With r2SCAN+rVV10, we obtain for a gain peak (mostly the C-H stretch of CH2 bonded to C and N) in the infrared difference spectrum (after less before, reacting groups only, field normal to the surface, 20 cm-1 line width) of the step O-H* + SiMe3(NEt2) → O-SiMe2(NEt2)* + CH4 on α-cristobalite SiO2(101) with 4.9 single silanols per nm² (1.6 nm² cell) (remark: such values missed their lab check in r2SCAN+rVV10; the product may have lower forms) a band position (harmonic approximation) of 2976 cm⁻¹.